Computed values

crystal & symmetry & case & theory & remark & result \\
\hline
AlCl3 adsorbed on bare RuO2(110) & - & coverage 0.85 per nm², intact & r²SCAN+rVV10 & this method missed its lab check; the slab's magnetism is unchecked; the slab's magnetism is probably much exaggerated; counts from the monomer, though the vapour can be largely dimers & E$_{ad}$ (negative values indicate attraction to the surface) -3.20 eV \\
HfZrO4 & Pc & interstitial H next to interstitial O, an ordered alloy, in its lowest form at each charge & DD-r²SCAN & not checked against measurements & lowest principal value of the elastic dipole tensor for q = -3, E$_F$ = E$_{VBM}$ (positive = expansive) 2.0 eV; intermediate principal value of the force dipole tensor (elastic dipole, positive for dilation of the crystal) in the -3 charge state, E$_F$ at the valence band top 18.3 eV; P$_{max}$(q = -3, E$_F$ = E$_{VBM}$), largest eigenvalue of the elastic dipole tensor (positive = expansion) 28.0 eV \\
Al & Fm$\bar{3}$m, cubic & $\mathrm{N_{i}}$ diffusion & r²SCAN+rVV10 on rescaled r²SCAN geometries & the same calculation in r2SCAN missed its lab check on diffusivities & classical energy barrier to three-dimensional migration (no ZPE) 1.06 eV; 3D diffusion barrier with r2SCAN zero-point correction 1.02 eV \\
bare Mo(110) surface & - & reaction SiH2(NEt2)2 → C8H21N2Si* + H* (by C-H scission; SiH2(NEt2)2 = bis(diethylamino)silane) at a full inhibitor layer of (dimethylamino)trimethylsilane (bound by SiMe3(NMe2) → SiC5H14N* + ½ H2; 2.0 per nm²), 1.54 nm² slab cell, gas phase at 10 Pa & transition-state theory on r²SCAN+rVV10 & not checked against measurements; the inhibitors move aside, over an unknown barrier; with estimated vibrations & log10 of the first-order pre-exponential factor for reaction of the adsorbed species in s⁻¹ at 250 °C 11.7; log10 of the rate constant from the adsorbed state in s⁻¹ at 250 °C 2.5 \\